Compound; Symmetry; Theory; Mean distance from Zn to its 4 nearest neighbours [Å]; Mean distance from Cd to its 4 nearest neighbours [Å]
MgZnCdO3 (magnesium zinc cadmium oxide); Cm; GGA-PBEsol; 1.986; 2.190
Mg2ZnCd3O6 (magnesium zinc cadmium oxide); Cm; DFT-LDA; 1.953; 2.169